Calculated properties

[r²SCAN+rVV10] Cu5NiPt2 [Pbam, #55], neutral Cu-on-Pt antisite defect (CuPt), 32-atom cell: density of states within about 0.4 eV of the Fermi level = 0.650 states/eV per atom
[HSE06] Ba2SrSi3O9 [R-3m]: energy of formation = -2.89 eV/atom
[rVV10] I2Se2Zr [C2/m, #12], two-dimensional structure, 4 layers (remark: doubtful: the cell may not be fully relaxed): calculated smallest direct gap = 1.059 eV
[r²SCAN] AgAsGeO5 [C2/c, #15]: lattice constant a = 6.707 Å, lattice constant b = 8.810 Å, lattice constant c = 6.830 Å
[mBEEF] Ag5BaZn2 [Immm, #71] (remark: doubtful: it includes the strain energy of another functional's geometry): energy of formation = -0.13 eV/atom
[HISS] Ag2Sn [P-62m]: density of states within about 0.4 eV of the Fermi level = 0.254 states/eV per atom
[HSE06] Ru3V(111) slab [Pm-3m, #221], 8.7 Å film: density of states within about 0.2 eV of the Fermi level = 0.710 states/eV per atom
[MACE-MPA-0 (machine-learned potential)] Ga5La3O14Sn [P321, #150]: energy of formation = -2.58 eV/atom
[HSE06] AuMgPdY, thin film exposing the (110) face, about 12 Å thick, with Ag for the outermost Au: work function = 3.34 eV
[BEEF-vdW] ordered Hf0.5Zr0.5Cl2Br2 [P2, #3]: energy of formation = -1.80 eV/atom
[PET-OMat-S (machine-learned potential)] CLaSc [Pmmn, #59]: lowest optical phonon at the zone centre (negative if imaginary) = 54.88 cm⁻¹
[PBEsol+D3(BJ)] Zn3SSe2 [Cm], neutral Se vacancy (site 4 of 4), 36-atom cell, from the pure elements (remark: doubtful: it includes the strain energy of another functional's geometry): defect formation energy = 4.40 eV